Computed values

CH3C(CH2)NC(CH3)NCCH2/δ-Ni2Si(100) (Ni-terminated, axes b < a < c) by rev-vdW-DF2 → adsorption zero-point energy difference, adsorbed minus free state 0.06 eV, sum of net atomic Bader charges over the adsorbate -1.06 e, work-function difference between the surface with and without the adsorbate, one adsorbate per 1.05 nm² -1.13 eV, wavenumber of the stiffest harmonic adsorbate mode 3118 cm⁻¹
surface reaction CH3C(CH3)O(ads) + O(ads) → CH3C(CH2)O(ads) + OH(ads) on Cu(111) by harmonic transition-state theory on rev-vdW-DF2 (remark: this method missed its lab check on barriers) → log10 of the reverse reaction rate per site in s⁻¹ at unit coverages and 300 °C 10.2
amorphous Al2O3 with 7.2 OH per nm², MoO2Cl2 adsorbed on a full inhibitor layer of hexafluoroacetylacetone (enol) (bound by Hhfac + OH* → C5HO2F6* + H2O; 2.7 per nm²), less one molecule per cell,, 1.11 nm² cell by HSE06-D3(BJ)//r2SCAN+rVV10 (remark: not checked against measurements; one patch of a glass that a learned potential made; the slab has a lower form) → energy change on adsorption of the intact molecule (negative if bound) -0.61 eV
amorphous InGaZnO4 (cooled at 3 K/ps), Zn atom (neighbours O at 1.93, 1.95 and 2.10 Å; H at 1.60 Å; nearest metal Ga at 2.78 Å; 1.6 Å from the defect) at interstitial H (charge -1; as H on metal; nearest metals Zn at 1.6 Å, Ga at 2.0 Å, Zn at 2.2 Å, Zn at 2.8 Å and Ga at 2.9 Å) by r2SCAN ΔSCF (remark: not checked against measurements; a learned potential made the glass; usually not the lowest form at this charge; without the cell's charged background, about 0.2 eV higher per unit of positive charge) → Zn 2p XPS binding energy shift vs. the mean over Zn atoms in the defect-free film 0.21 eV
surface reaction HCOOH(ads) + I(ads) → HCOO(ads) + HI(ads) on Mo(111) by harmonic transition-state theory on RPBE//rev-vdW-DF2 → log10 k_fwd (s⁻¹ per site, unit coverages) at 200 °C -2.8, log10 k_fwd (s⁻¹ per site, unit coverages) at 300 °C 0.0, log10 k_fwd (s⁻¹ per site, unit coverages) at 400 °C 1.9, log10 of the reverse reaction rate per site in s⁻¹ at unit coverages and 300 °C 10.8
zinc-blende SiGe [F-43m], vacancy of Si, an ordered alloy, charge -1, spin 3/2, about Td symmetry, nucleus: Ge with 4 Si at 2.40 to 2.41 Å, 4.07 Å from the atom with the most spin, mean of 12 alike by DD-PBE0 on HSE06 geometries (remark: the isotropic part lacks core polarization) → a_iso(⁷³Ge) -2.95 MHz, b(⁷³Ge) (hyperfine tensor with A∥ = a + 2b) -0.64 MHz
hydroxylated α-cristobalite SiO2(101) (single silanols, 4.9 OH/nm²), Al atom (in AlCl3HHfO2; bonded to 2 O, and to 2 O of the surface) of the adsorbed product of the step Al-O-H* + HfCl4 → Al-O-HfCl3* + HCl (earlier: AlMe3 monomer binds at O-H and loses Me as CH4, then H2O replaces the grafted group's Me with OH, releasing CH4 (twice)), coverage 0.61 per nm² by r2SCAN on r2SCAN+rVV10 geometries (remark: the product may have lower forms) → Bader atomic charge q(Al) in the electronic ground state 2.49 e, q_Bader(Al) with the core hole (hole charge included) 2.99 e, adsorbate's uptake of Bader electrons in response to core ionisation (overstates the charge transfer) 0.24
rhombohedral BaTiO3 [R3m], C on Ti's site by DD-RSH-CAM (remark: the carriers may be the host's own; a charge may not be stable) → charge-state transition level (4+/3+) referenced to the VBM 1.27 eV, charge-state transition level (4+/3+) under the CBM 4.03 eV, charge-state transition level (3+/0) referenced to the VBM 1.56 eV, charge-state transition level (3+/0) under the CBM 3.74 eV
P on Ti's site in amorphous TiN, mean over sites by PBEsol on r2SCAN geometries (remark: not checked against measurements; a learned potential made the glass; some hops don't start from their lowest state; sites were chosen for an easy hop of the host's atom) → migration energy for exchange with a neighbouring Ti vacancy 0.88 eV
rutile GeO2 [P4_2/mnm, no. 136], vacancy–vacancy defect pair (Vac_O–Vac_O), charge +2, atom: O with 3 Ge at 1.76 to 1.87 Å, 3.9 Å from the defect by HSE06 ΔSCF on r2SCAN geometries (remark: such values missed their lab check) → O 1s core-level shift relative to the perfect crystal 1.17 eV
gas-phase dissociative electron attachment e⁻ + Hf(NMe2)3(OMe) → Hf(NMe2)2(OMe) + NMe2⁻ by PBE0-D3(BJ)//ωB97X-D3(BJ) (remark: not checked against measurements) → thermochemical onset at 0 K 3.50 eV
amorphous In-Zn-O with In:Zn = 1:1, O atom (bonded to 3 In; 2.88 Å from the defect) at interstitial H (charge -1; as H on metal; nearest metals Zn at 1.6 Å, In at 2.1 Å, In at 2.3 Å, Zn at 2.6 Å and Zn at 3.1 Å) by LAK on r2SCAN geometries (remark: such values missed their lab check; a learned potential made the glass; usually not the lowest form at this charge; includes a lasting rearrangement of the glass) → nuclear quadrupole coupling constant C_Q of ¹⁷O 3.95 MHz
a free-standing (-111) film of 5 cation layers cut from monoclinic (P21/c) HfO2, with 1 HF taken up on each face per 44 Å² cell by PBEsol on r2SCAN+rVV10 geometries (remark: not checked against measurements; sensitive to the arrangement of H) → magnitude of the vacuum-level step across the film 0.69 eV
bond scission of adsorbed CHCHCCHO that gives CHCHCCO* and H* on iridium (111) by RPBE//rev-vdW-DF2 → transition-state energy relative to the adsorbed reactant 0.51 eV
ordered Hf0.5Zr0.5O2 [Pc, no. 7], hydrogen–strontium defect pair (H_i–Sr_Hf), polar orthorhombic phase, Hf and Zr in alternate (001) planes, charge -1, C1 symmetry, local vibrational mode: the 2nd highest of 2, a bend or wag of H across its bond to O by RPBE at r2SCAN's lattice → harmonic vibrational frequency 927 cm⁻¹
4H-SiC [P6_3mc, no. 186], iridium in an interstitial position (Ir_i), net spin 1 μB at charge 0 and 0 μB at charge -1 by r2SCAN + one-dimensional multiphonon theory with HSE06 coupling (remark: such values missed their lab check badly, and real capture can be far faster) → direct MPE electron capture cross section at 300 K (initial charge 0) 6.7e-17 cm²
O substitutional at the Te site of freestanding single-layer 2H-MoTe2 by r2SCAN+rVV10 (remark: not checked against measurements) → formation enthalpy of the neutral defect with respect to O2(g) and Te(s) -1.85 eV
m-phase HfO2(001) on an amorphous SiO2 layer, O vacancy with added 2 H (charge +2; 0.1 Å into the monoclinic HfO2 from the interface; nearest its centre are O at 1.6 Å, H at 1.6 Å and Hf at 1.8 Å) in a stack by PBEsol on HSE06 geometries (remark: atoms' shifts narrowly missed their lab check; one small model of the interface) → defect-induced Si 2p BE shift in the initial-state approximation (one atom, 5.7 Å from the defect center) 0.45 eV
monoclinic (P21/c) Hf0.5Zr0.5O2 with Ca on 3.12% of the cation sites and compensating vacancies on 1.56% of the O sites, clamped to the polar phase's (001) plane at -1% biaxial strain, in its own lowest orientation, one quasi-random Zr16Hf15CaO63 cell by DFT-r2SCAN (remark: not checked against measurements) → calculated energy band gap (counting any defect levels) 4.3 eV
amorphous In-Ga-O with In:Ga = 3:1, O atom (bonded to 2 In and 1 Ga; 3.55 Å from the defect) at an O vacancy (charge 0; the missing O was bonded to 3 In; nearest metals In at 1.8 Å, In at 2.2 Å, In at 2.3 Å, In at 2.8 Å and Ga at 3.8 Å) by DFT-r2SCAN (remark: such values missed their lab check; a learned potential made the glass; the sign means little, as η is near 1) → nuclear quadrupole coupling constant C_Q of ¹⁷O 3.43 MHz, quadrupolar asymmetry 0.92
gaseous AlMeBr2⁻, doublet, anion of: dibromo(methyl)aluminium by ωB97X-D3(BJ) → Hirshfeld charge of the aluminum atom 0.08 e, sum of Hirshfeld atomic charges over the CH3 ligand -0.32 e, Hirshfeld charge on each Br atom -0.38 e, Hirshfeld spin on Al 0.74, methyl Hirshfeld spin population 0.10, per-atom Br Hirshfeld spin population 0.08
the gas-phase dissociative ionization e⁻ + MoCpH → MoH + Cp⁺ + 2 e⁻ by CCSD(T)//ωB97X-D3(BJ) (remark: not checked against measurements; some of this molecule's thresholds have a large triples correction; a ground state's spin is unsure) → thermochemical onset at 0 K 11.63 eV
dissociation of adsorbed CN into adsorbed C and N atoms on the Al/Ni-terminated NiAl(110) surface by harmonic transition-state theory on RPBE//rev-vdW-DF2 → log10 kf(200 °C) in s⁻¹ -8.3, log10 kf(300 °C) in s⁻¹ -4.6, log10 kf(400 °C) in s⁻¹ -2.1, log10 of the reverse reaction rate per site in s⁻¹ at unit coverages and 300 °C -1.1
cubic In2O3, hydrogen–zinc defect pair (H_i–Zn_In), charge +1, spin 1/2, on the In site with 6 O at a mean 2.19 Å, about C1 symmetry, nucleus: In with 6 O at 2.13 to 2.29 Å, 4.79 Å from the atom with the most spin by DD-PBE0 on HSE06 geometries (remark: the sign means little, as η is near 1) → indium-115 quadrupole coupling constant eQV_zz/h -96.7 MHz
GaN (zinc blende, compensating vacancies: 4.17% of cation sites, 4.17% of N sites), stress-free, Ga46N46 cell by DFT-r2SCAN → lattice parameter a 4.513 Å
Zr3Al [Pm-3m, no. 221], zirconium vacancy defect (Vac_Zr) by DFT-r2SCAN (remark: this method missed its lab check on diffusion in compounds) → effective defect formation energy in the stoichiometric compound at 300 °C 2.15 eV
elementary step AlH2(CH3)* → AlH(CH3)* + H* at the Al/Co-terminated (110) surface of CoAl by harmonic transition-state theory on r2SCAN+rVV10//rev-vdW-DF2 (remark: the same calculation in rev-vdW-DF2 missed its lab check on barriers; the slab's lower magnetic state isn't used) → log10 kf(200 °C) in s⁻¹ 13.0, log10 kf(300 °C) in s⁻¹ 13.0, log10 kf(400 °C) in s⁻¹ 13.0, log10 of the reverse reaction rate per site in s⁻¹ at unit coverages and 300 °C 12.0, log10 of the reaction probability per incident gas molecule at 300 °C 0.0
gaseous RhCl, name: rhodium monochloride by ωB97M-V//ωB97X-D3(BJ) → lowest-energy spin multiplicity 3
dissociative attachment process e + WBr5 → Br⁻ + WBr4 in the gas phase by r2SCAN-D4//ωB97X-D3(BJ) (remark: not checked against measurements) → thermochemical onset at 0 K -1.14 eV
free pair of neutral rubidium and molybdenum atoms, lowest electronic state found, relative to the separate atoms by scalar-relativistic LDA (remark: not checked against measurements) → V(r = 2.4 Å) 0.149 eV, V(r = 2.6 Å) -0.395 eV, V(r = 2.8 Å) -0.743 eV, V(r = 3 Å) -0.939 eV
gaseous TiHCl2, name: dichlorohydridotitanium by binary-encounter-Bethe (BEB) theory on Hartree-Fock orbitals with an ωB97M-V threshold (remark: not checked against measurements; Hartree-Fock's electronic state may differ from DFT's) → 70 eV total electron ionisation (EI) cross-section 9.79 Å², 100 eV total electron ionisation (EI) cross-section 9.46 Å², 200 eV total electron ionisation (EI) cross-section 7.45 Å², 500 eV total electron ionisation (EI) cross-section 4.35 Å², 1000 eV total electron ionisation (EI) cross-section 2.63 Å²
gas-phase dissociative electron attachment e⁻ + GaH3(OMe2) → GaH2(OMe2) + H⁻ by B2GP-PLYP-D3(BJ)//ωB97X-D3(BJ) (remark: not checked against measurements) → thermochemical onset at 0 K 2.96 eV